We ran SevenNet-0+D3(BJ) (machine-learned potential) on HgHfF6 [R-3, no. 148] (remark: doubtful: it relaxed to a cell whose proportions differ from the given one's by over 8%) and found that its elastic stiffness constant C44 is 17.24 GPa, its ν (Hill average) is 0.244, its polycrystalline longitudinal sound velocity is 2.149 km/s, its shear sound speed (polycrystalline) is 1.250 km/s and its Debye temperature from elastic constants is 163.1 K. When ZnV4GaC2 [P-6m2, no. 187] is calculated with r2SCAN, the cell volume per atom is 12 Å³ per atom. When Au2AgIn [I4/mmm, no. 139] is calculated with PBEsol, the elastic stiffness constant C13 is 124.3 GPa, the elastic stiffness constant C33 is 142.9 GPa, the elastic stiffness constant C44 is 37.39 GPa, the intraband plasma frequency ωp (isotropic average) is 8.626 eV, the basal-plane Drude plasma energy ħω_p is 8.655 eV and the bare c-axis plasma frequency ωp,c is 8.569 eV. When Cs2NaNbSe4 [I-42m, no. 121] is calculated with SevenNet-0 (machine-learned potential), the cell volume per atom is 36 Å³ per atom. When Bi3AsTe6 [R3m, no. 160] is calculated with rVV10, the cell volume per atom is 34 Å³ per atom. We ran EV93 on Li2NiO2 [P-3m1] and found that its magnetization M is 0.4 Bohr magnetons per atom. When zinc-blende gallium antimonide is calculated with LDA, the cell volume per atom is 28 Å³ per atom. When PtNiCuAl3 [P4mm, no. 99] is calculated with PET-OMat-S (machine-learned potential), the cell volume per atom is 13 Å³ per atom.